Simulation summary

rev-vdW-DF2 on r2SCAN+rVV10 geometries run on SiO₂ (amorphous, Si:OH = 6:1, model formula Si₃₆O₇₅H₆), reaction Si-O + H2S → Si-SH + H-O of one molecule with one Si-O bond, attack on Si bonded to 4 O, cleaving one typical 1.61 Å bond to O that bridges 2 Si at 150° (remark: barely checked against measurements; the glass is a bond-switching model; probably about 0.2 eV too low, to judge by coupled cluster on molecules) finished: TS energy (relative to the isolated molecule and bare glass) = 2.07 eV, transition-state energy above the molecule's lowest state beside the bond = 2.50 eV
rev-vdW-DF2 on r2SCAN+rVV10 geometries run on amorphous-phase HfSiO₄, reaction Si-O + NH3 → Si-NH2 + H-O of one molecule with one Si-O bond, one site chosen for a low-lying TS, bond length 1.59 Å, attacked Si neighbors: 4 O, leaving O neighbors: 1 Si + 1 Hf, Si–O–Hf angle: 117° (remark: barely checked against measurements; a learned potential made the glass; other bonds change too; probably about 0.2 eV too low, to judge by coupled cluster on molecules; the search is unsure in glasses with a metal; the attacked bond doesn't fully break) finished: TS energy (relative to the isolated molecule and bare glass) = 0.13 eV
rev-vdW-DF2//r2SCAN+rVV10 run on β-Si₃N₄(101̄0) with NH₂ and NH coverages of 4.5 and 4.5 nm⁻², etch step (*N)2SiF2 + HF(g) + HF(g) → (*N)SiF3 + *NH + HF(g) (HF breaking the Si-N back bond, with a second HF as the proton's relay; once the site has reacted with 1 HF), 1.32 nm² surface cell (remark: r2SCAN+rVV10 missed its lab check on barriers; a higher saddle may lie on the way) finished: energy of the transition state with respect to the infinitely separated reactants = 0.18 eV, E(TS) − E(adsorbed products) = 1.61 eV